At the HISS level, V_O–F complex near the a-ZrO2/a-Al2O3 interface (0.1 Å from interface 1 on the amorphous Al2O3 side) (remark: one site in one model; a metastable level in HSE06; the glass itself may hold the carrier; the same calculation in HSE06 missed its lab check) shows a defect level (0/-1) above E_V of a-ZrO2 of 5.32 eV.